Calculated properties

bare tetragonal SrTiO3(001), SrO-ended, ordered monolayer of the carboxylic acid C7H6O2 (R-COOH → RCOO* + H*, R = phenyl, H* on a surface anion), 2.2 molecules per nm², 2 per cell
functional: BEEF-vdW on rev-vdW-DF2 geometries
remark: not checked against measurements
ΔE_rxn per molecule (vs uncoated surface + gas, negative if favourable): -2.52 eV

amorphous In-Ga-Zn oxide (In:Ga:Zn = 3:2:1), O atom (bonded to 1 In and 2 Ga; to 2 In and 2 Ga without the defect; 3.31 Å from the defect) at an O vacancy holding two H (charge +2; as one H on metal and a hydroxyl; the missing O was bonded to 2 In, 1 Ga and 1 Zn; nearest metals Zn at 1.8 Å, Ga at 1.9 Å, In at 2.8 Å, In at 2.8 Å and In at 3.2 Å)
functional: HSE06 on r²SCAN geometries
remark: such values missed their lab check; a learned potential made the glass
¹⁷O quadrupolar coupling constant C_Q: 4.06 MHz

amorphous InGaZnO4 surface with OH at an areal density of 6.9 nm⁻², C atom (in C4H12HfN2; bonded to 3 H and N; one of 4 alike) of the adsorbed product of the step O-H* + O-Hf(NMe2)3* → (O)2Hf(NMe2)2* + HNMe2 (earlier: Hf(NMe2)4 binds at O-H and loses NMe2 as HNMe2), adsorption density 0.86 nm⁻²
functional: PBEsol ΔSCF on r²SCAN+rVV10 geometries
remark: its lab check passed, but had no case like this; one small patch, and a learned potential made the glass; the surface is metastable, as it has a lower form; the product may have lower forms
C 1s core ionization energy (relative to the vacuum level of the surface with no adsorbate, calibrated using one experimental peak): 289.99 eV

the reaction ZrCp2Cl2* + H* → ZrCp2Cl* + HCl* on Si-terminated ZrSi2(021) (axes c < a < b)
functional: r²SCAN+rVV10//rev-vdW-DF2
remark: the same calculation in rev-vdW-DF2 missed its lab check; a lower path, on which other bonds change too, may exist; the barrier may be far too high, as the path may not begin at the reactant's lowest pose
activation energy relative to the separately adsorbed reactants: 2.00 eV

amorphous In-Ga oxide (In:Ga = 2:1), Ga atom (neighbours O at 1.95, 1.98, 1.99, 1.99 and 2.01 Å; H at 1.75 Å; nearest metal In at 2.97 Å; 1.75 Å from the defect) at an O vacancy holding one H (charge -1; as H on metal; the missing O was bonded to 2 In and 1 Ga; nearest metals Ga at 1.5 Å, In at 2.0 Å, In at 2.6 Å, In at 3.2 Å and Ga at 3.2 Å)
functional: r²SCAN ΔSCF
remark: not checked against measurements; a learned potential made the glass; it may ionize in a larger cell; metals trap two of the electrons, and in HSE06 such forms are almost never as stable as charge +1; without the cell's charged background, about 0.2 eV higher per unit of positive charge
ΔEB(Ga 2p) with respect to the pristine-film Ga average: -0.46 eV

bare Mo(110), surface Mo atom (bonded to 10 Mo, and to O of the adsorbate; 0.1 Å above the adsorbate-free surface's top heavy atom; one of 2 alike) beside intact adsorbed Cr(CO)6, coverage 0.89 per nm²
functional: PBEsol ΔSCF on r²SCAN+rVV10 geometries
remark: its lab check passed, but had no case like this
BE(Mo 3d5/2) relative to the Fermi edge with single-line experimental calibration: 227.85 eV
binding energy offset of the molybdenum 3d5/2 photoemission peak from the substrate's own peak: -0.05 eV

amorphous mixed oxide of indium, gallium and zinc in the atomic proportions 4:1:1, In atom (neighbours O at 2.03, 2.08, 2.08 and 2.08 Å; nearest metal Zn at 3.02 Å; 2.51 Å from the defect) at an O vacancy with one H 4.0 Å away (charge 0; as H on metal; the missing O was bonded to 3 In and 1 Ga; the metals nearest to the vacant site are In at 1.8 Å, In at 1.9 Å, In at 2.5 Å, In at 3.3 Å and In at 3.4 Å)
functional: HSE06 on r²SCAN geometries
remark: a learned potential made the glass; it may ionize in a larger cell; this form is never the stable one in HSE06
s-like net spin within the atom's PAW radius: 0.002 electrons
l = 1 projected spin population in the atom's PAW augmentation sphere: -0.001 electrons
d-orbital spin population in the atom's PAW sphere: 0.000 electrons

F-43m 3C-SiC with 1.56% S occupancy of the Si site (7.6×10²⁰ cm⁻³), periodically repeated neutral impurity with -43m point symmetry, at the pure host's r2SCAN lattice constants, SOC not included
functional: TASK on r²SCAN geometries
remark: not checked against measurements; another form is close in energy, and other methods may prefer it
free electrons per dopant: 2

clean alpha-Al2O3 (1-102), ordered monolayer of the sulfonic acid C10H5F17O3S (R-SO3H → RSO3* + H*, R = 1H,1H,2H,2H-perfluorodecyl, H* on a surface anion)
functional: rev-vdW-DF2
remark: this kind of calculation missed its lab check
packing density with the lowest energy per molecule among 2.05, 2.74 and 3.08: 2.05 molecules/nm²

dimerized Ge(100) (2×1) with a monolayer of H, one on each dimer atom, Zr atom (in C9H17N2Zr; bonded to 2 N and 5 C, and to Ge of the surface) of the adsorbed product of the step Ge-H* + ZrCp(NMe2)3 → Ge-Zr(C5H5)(NMe2)2* + HNMe2, adsorption density 0.78 nm⁻²
functional: r²SCAN ΔSCF on r²SCAN+rVV10 geometries
remark: its lab check passed, but had no case like this; its calibration, in a metal, may not carry over; the product may have lower forms; less sure for a transition metal in a compound
Zr 3d5/2 core ionization energy (relative to the vacuum level of the surface with no adsorbate, calibrated using one experimental peak): 185.16 eV

TS for the homogeneous vapor-phase exchange of ligands that converts TiBr4 and TiCl4 into TiBr3Cl and TiBrCl3, singlet PES, step 2/2
functional: ωB97X-D3(BJ)
Ti-Br bond length (bond that breaks during the reaction): 3.08 Å
MBO of the Ti–Br bond that breaks in the reaction: 0.20
Ti-Cl bond length (bond that breaks during the reaction): 2.99 Å
MBO of the Ti–Cl bond that breaks in the reaction: 0.19
d(Ti–Cl) for the bond formed by the reaction: 2.21 Å
bond order (Mayer) of the Ti–Cl bond formed on going from reactants to products: 1.01

surface reaction SiHCl3* → SiHCl2* + Cl* on NiSi (111), Ni/Si-terminated, carrying 6.9 Cl per nm² beforehand, supercell area of 1.16 nm²
functional: harmonic transition-state theory on RPBE//rev-vdW-DF2
remark: the layer rearranges into a higher form than its reference, and a lower one may exist; the reactant is unbound in this method, so this means little
log₁₀ of the forward rate constant kf (s⁻¹) at 200 °C: -18.6
log₁₀ of the forward rate constant kf (s⁻¹) at 300 °C: -13.4
log₁₀ of the forward rate constant kf (s⁻¹) at 400 °C: -9.7

substrate-free Hf0.5Zr0.5O2 film 6 cation layers thick, cut parallel to the (010) plane of the monoclinic P21/c crystal, Hf and Zr ordered in alternating planes, 2 × (O → 2 F) per face per 27 Å² surface cell
functional: r²SCAN+rVV10
remark: the same calculation in HSE06 missed its lab check; the k-mesh can miss a band edge
ionisation energy from the bulk band edge (face with the higher vacuum level): 9.04 eV
ionization energy from the bulk VBM at the surface with the lower vacuum level: 8.22 eV

amorphous mixed oxide of indium, gallium and zinc in the atomic proportions 5:1:6, Ga atom (with a share of the trapped electrons; neighbours O at 1.88, 1.91, 2.04 and 2.12 Å; nearest metal In at 2.75 Å; 2.75 Å from the defect) at interstitial H (charge -1; as a hydroxyl; nearest metals Zn at 2.4 Å, Zn at 2.4 Å, Zn at 2.4 Å, Ga at 2.6 Å and In at 2.7 Å)
functional: HSE06 on r²SCAN geometries
remark: such values missed their lab check; a learned potential made the glass; it may ionize in a larger cell; metals trap two of the electrons, and in HSE06 such forms are almost never as stable as charge +1; includes a lasting rearrangement of the glass
⁷¹Ga NMR quadrupolar coupling parameter C_Q: 11.9 MHz
EFG asymmetry parameter η: 0.68

c-indium oxide, Al replacing In next to Mo replacing In, charge +1, spin 1, on the In site with 6 O at a mean 2.18 Å and the In site with 6 O at a mean 2.19 Å, about C1 symmetry, nucleus: In with 6 O at 2.12 to 2.26 Å, 3.3 Å from the atom with the most spin
functional: HSE06 hybrid DFT
remark: the isotropic part lacks core polarization
¹¹⁵In isotropic hyperfine constant: 112 MHz
¹¹⁵In dipolar hyperfine coupling T (A∥ = A_iso + 2T): 1.76 MHz

a-InGaO (In:Ga = 1:5), O atom (neighbours Ga at 1.93 Å (which has 4 O), Ga at 1.96 Å (4 O), Ga at 2.00 Å (5 O); 1.98 Å from the defect) at an O vacancy (charge +2; the missing O was bonded to 3 Ga; nearest metals Ga at 1.8 Å, Ga at 2.0 Å, Ga at 2.3 Å, Ga at 2.5 Å and Ga at 3.2 Å)
functional: r²SCAN ΔSCF
remark: not checked against measurements; a learned potential made the glass; includes a lasting rearrangement of the glass; without the cell's charged background, about 0.2 eV higher per unit of positive charge
ΔEB(O 1s) with respect to the pristine-film O average: 0.39 eV

C (space group Fd-3m), Be on C's site next to a vacancy of C, charge -3, spin 1/2, about Cs symmetry, nucleus: C with 4 C at 1.52 to 1.56 Å, 1.52 Å from the atom with the most spin, mean of 2 alike
functional: HSE06 hybrid DFT
A(¹³C) principal value (smallest in magnitude): -11.9 MHz
A(¹³C) principal value (second largest in magnitude): -13.7 MHz
largest-magnitude principal value of the ¹³C hyperfine tensor: -14.1 MHz
core spin-polarisation contribution to the ¹³C Fermi contact term: 1.61 MHz

ferroelectric orthorhombic hafnium oxide, W replacing Hf, charge -3, spin 1/2, about C1 symmetry, nucleus: W with 5 O at 2.03 to 2.32 Å and 1 Hf at 2.92 Å, part of the defect and with the most spin
functional: HSE06 hybrid DFT
remark: transition-metal guests' couplings missed their lab check; much of the isotropic part may be the PAW potential's error; the PAW potential made test molecules' isotropic parts too large; the electron may be partly the host's own; the orbital term is left out, and may be large; the isotropic part lacks core polarization; in a test radical the isotropic part was over 25% off the all-electron value
smallest-magnitude principal value of A(¹⁸³W): -42.0 MHz
intermediate-magnitude principal value of A(¹⁸³W): -69.9 MHz
tungsten-183 hyperfine interaction tensor eigenvalue of greatest magnitude: -128 MHz

gaseous ZnCl2(SMe2), name: dichloro(dimethyl sulfide)zinc
functional: binary-encounter-Bethe (BEB) theory on G0W0 levels//ωB97X-D3(BJ)
remark: this method missed its lab check
maximum total electron-impact ionization cross section: 19.3 Å²

Si(111) with adsorbed H covering the rest of the surface, band of the bend of GeH bonded to three Si (2 modes per cell) at the reacting site before the step Cl* + H* → HCl(g) (at two neighbouring top atoms (Ge-Cl and Ge-H)), 1.2 nm² surface cell
functional: DFT (PBEsol)
mean harmonic wavenumber weighted by IR intensity: 546 cm⁻¹

bare InP(110), reaction Zn (adatom) + In (top layer) → Zn (top layer) + In (adatom) (incorporation of an adatom), 1.47 nm² supercell
functional: RPBE//r²SCAN+rVV10
remark: not checked against measurements
energy of incorporation, negative when favorable: -0.64 eV

(111) CaF2, reaction CaBr* + F* + HBr(g) → CaBr2* + HF(g) at a top Ca atom (originally bonded to 7 F), 1.52 nm² supercell
functional: HSE06-D3(BJ)//r²SCAN+rVV10
remark: not checked against measurements; a state may be metastable
reaction energy of the ligand's uptake: -0.33 eV

CH3OH* → CH2OH* + H* on Rh(211) at a MeCp precoverage of 1.7 nm⁻², supercell area of 1.78 nm²
functional: rev-vdW-DF2
remark: this method missed its lab check on clean surfaces' barriers; the layer has a lower arrangement that the search missed; the clean surface's cell may differ in width
transition-state energy relative to that on the clean surface, both referenced to the gas phase: 0.10 eV

Pd2Si (palladium silicide) (space group P-62m), Mg replacing Si, most stable of the symmetry-inequivalent sites, chemical-potential limits from the pure elements or the onset of spontaneous vacancies, other compounds neglected
functional: PBEsol on r²SCAN geometries
remark: not checked against measurements
Mg impurity formation energy in the Pd-rich limit, referenced to bulk Mg: -1.70 eV
Mg impurity formation energy in the Si-rich limit, referenced to bulk Mg: 0.59 eV

Ga dangling bond (backed by three N) with the Ga replaced by Ge, near the interface of Si3N4 on the polar faces of Al0.25Ga0.75N, within Al0.25Ga0.75N at 0.6 Å from interface 1, formed by Si3N4 and the metal-polar (0001) surface of Al0.25Ga0.75N
functional: r2SCAN meta-GGA
remark: one site in one model; not checked against measurements
passivation reaction energy (negative if exothermic) exchanging atoms with Ge and α-Ga (Fermi level at mid-gap of Al0.25Ga0.75N): 0.82 eV

parallel bilayer of Bi2Te3 in AbCaB AbCaB stacking, site order: bottom to top, uppercase = anion
functional: optB86b-vdW
remark: not checked against measurements; sensitive to the choice of valence shells
energy relative to AbCaB CaBcA stacking: 47.58 meV per unit cell
interlayer separation measured between the facing planes of atoms: 3.071 Å

HfN (hafnium nitride) (space group Fm-3m), stretched along [110], otherwise unconstrained
functional: RPBE
tensile stress (true) at 15% extension: 34.6 GPa
tensile stress (true) at 17.5% extension: 37.0 GPa

α-AlF3(01-12) carrying one AlF3 adspecies, ligand transfer F* + Hhfac → hfac* + HF, which hands hfac to the added Al atom (originally bonded to 5 F), 1.92 nm² supercell
functional: r²SCAN+rVV10
remark: the product has a lower form
bond distance of the new O–Al bond in the final state: 1.73 Å

monoclinic ZrO2, space group P21/c, doped with gallium (6.25% of cation sites) and containing 1.56% compensating oxygen vacancies, in-plane cell vectors of the polar phase's (001) plane scaled by +2% biaxial strain, own orientation of lowest energy, one special quasi-random Zr30Ga2O63 cell
functional: r²SCAN+rVV10
average in-plane normal stress, (σ1 + σ2)/2, tension positive: 0.4 GPa

splitting of the Si–N linkage of Si(NH2)F2-NHSiH3 (a molecular model of silicon nitride) by a pair of HF molecules in aqueous media, associative mechanism, not the lowest pathway located, 3 additional explicit waters, preformed etchant complex at 1 mol/L
functional: ωB97M-V/SMD//B3LYP-D4
remark: this method missed its lab check; rough, as a constrained structure stands in for a saddle; ωB97M-V's Si-N barriers are far below those from measured etch rates
maximum Gibbs energy rise from the reactants or any minimum to a later transition state at 25 °C: 57.9 kJ/mol

monoclinic gallium oxide, Mg replacing Ga next to Sn replacing Ga, charge +1, spin 1/2, on the Ga site with 6 O at a mean 2.00 Å and the Ga site with 6 O at a mean 2.00 Å, about C1 symmetry, nucleus: Mg with 6 O at 1.98 to 2.12 Å, part of the defect, 2.12 Å from the atom with the most spin
functional: r²SCAN on HSE06 geometries
²⁵Mg quadrupolar coupling constant CQ: 6.85 MHz
Voronoi atomic spin population ρ: -0.004 electrons

first transition state in the aqueous cleavage of the Si-Si bond of SiH3-SiH3 (a cluster model of silicon) by OH⁻, 6 further explicit waters, etchant at 1 mol/L, associative path; at this point: Si-O forms and H transfer
functional: B3LYP-D4/C-PCM
interatomic distance r(Si-Si) for the bond to the departing group: 2.342 Å
magnitude of the imaginary vibrational frequency: 106 cm⁻¹
length of the forming Si–O bond: 2.273 Å
angle θ between the incipient bond and the bond to the leaving group (LG): 82 degrees